HSE06 predicts that ScCoAgZn [Imm2] has a DOS within ~0.4 eV of E$_{F}$ of 0.388 states/eV per atom, a spin polarization near E$_{F}$ of 12.48 % and a largest single-site spin moment (m$_{max}$) of 1.876 μ_B.